{"compound": "rhombohedral CdMgO2", "space_group": "R-3m, #166", "system": "P_i", "method": "r2SCAN", "binding energy of one added P atom [eV]": -5.34, "volume that one added P atom takes up [Å³]": 29.3, "change of the cell's net moment with one P atom added [μB]": 1}
{"compound": "IrBe4Al", "space_group": "F-43m", "method": "r2SCAN+rVV10", "net moment [μB/atom]": 0.00}
{"compound": "Ba3PtZn2", "space_group": "Pnma", "method": "r2SCAN", "shear modulus [GPa]": 6, "Young's modulus [GPa]": 17}
{"compound": "ilmenite-type SnMgO3", "method": "HSE06", "theoretical band gap [eV]": 4.56, "measured": "SnMgO3 (phase not stated): optical gap 3.38 eV (film, direct allowed, spray-deposited from 1:1 Mg:Sn solution, annealed at 500 C, Tauc plot)"}
{"compound": "tetragonal Ga2ZnGeN4", "space_group": "I-42m, #121", "method": "HSE06", "least vertical distance from the electrons' band to the next, near its edge, in HSE06, up to 5 eV [eV]": 1.38}
{"compound": "orthorhombic La2CaB2N4", "space_group": "Immm, #71", "method": "r2SCAN+rVV10", "energy of formation [eV/atom]": -1.44}
{"compound": "Ba7ScW8O32", "space_group": "I-4", "method": "B3LYP", "theoretical band gap [eV]": 1.76}
{"compound": "monoclinic CdCu2SiTe2Se2", "space_group": "C2, #5", "method": "HSE06", "theoretical least direct gap [eV]": 1.36, "theoretical band gap with spin-orbit coupling [eV]": 1.24}
{"compound": "tetragonal Bi2SmO4Br", "space_group": "P4/mmm, #123", "method": "HSE06", "remark": "4f levels left out", "theoretical least direct gap [eV]": 2.79, "theoretical band gap with spin-orbit coupling [eV]": 1.98}
{"compound": "orthorhombic In2Y5O", "space_group": "Pnma, #62", "method": "r2SCAN", "volume [Å³/atom]": 25.5}
{"compound": "monoclinic HoRbP2O7", "space_group": "P2_1/c, #14", "method": "r2SCAN+rVV10", "shear modulus [GPa]": 26, "Young's modulus [GPa]": 65}
{"compound": "tetragonal AlGa7Ag16B8S32", "space_group": "I-4, #82", "method": "r2SCANh", "net moment [μB/atom]": 0.00}
{"compound": "(110) tetragonal CuNa2KO2 surface", "space_group": "I4mm, #107", "method": "r2SCAN+rVV10", "surface energy [J/m2]": 0.58}
{"compound": "trigonal Hf5Sr24SbO36", "space_group": "P-3, #147", "method": "r2SCAN0", "remark": "the magnetic order is undecided", "net moment [μB/atom]": 0.02}
{"compound": "tetragonal Sn16CdBe15P32", "space_group": "P-4, #81", "method": "r2SCAN", "density [g/cm³]": 4.02, "energy above competing phases [meV/atom]": 12, "cohesive energy [eV/atom]": 3.69}
{"compound": "(310) tetragonal In3Sc2 surface", "space_group": "P4/m, #83", "method": "r2SCAN", "surface energy [J/m2]": 1.00}
{"compound": "monoclinic WLaO4", "space_group": "P2/c, #13", "method": "r2SCAN+U", "density [g/cm³]": 7.80, "energy above competing phases [meV/atom]": 48}
{"compound": "hexagonal Sc3RbSe4", "space_group": "P6_3/mmc, #194", "method": "r2SCAN+rVV10", "shear modulus [GPa]": 34, "Young's modulus [GPa]": 86}
{"compound": "tetragonal Hg2GeTe4", "space_group": "I-4, #82", "method": "r2SCANh", "volume [Å³/atom]": 33.4}
{"compound": "(104) tetragonal Zn3Ni4Fe surface", "space_group": "P4/mmm, #123", "system": "slab: large", "method": "learned potential, on a structure that it relaxed and DFT didn't", "adsorption energy of H by a learned potential, on a structure that it relaxed and DFT didn't [eV]": -0.609, "adsorption energy of CO by a learned potential, on a structure that it relaxed and DFT didn't [eV]": -1.36, "adsorption energy of H less that of CO by a learned potential, on a structure that it relaxed and DFT didn't [eV]": 0.76}
{"compound": "orthorhombic GaBa2", "space_group": "Pnma, #62", "method": "vdW-DF3-opt2", "energy of formation [eV/atom]": -0.26}
{"compound": "orthorhombic Al3AgAs2Te2", "space_group": "Cmm2, #35", "method": "a search for surface states (r2SCAN+rVV10)", "remark": "may differ on a face or cut of like energy", "theoretical part of the gap that surface states fill [eV]": 0.00, "theoretical reach of filled surface states into the gap [eV]": 0.00, "theoretical reach of empty surface states into the gap [eV]": 0.00}
{"compound": "cubic Ir2Bi2O7", "space_group": "Fd-3m, #227", "method": "r2SCAN+rVV10", "shear modulus [GPa]": 90, "Young's modulus [GPa]": 236}
{"compound": "Ge2ON2", "space_group": "Cmc21", "method": "r2SCAN", "electronic permittivity by r2SCAN": 3.83}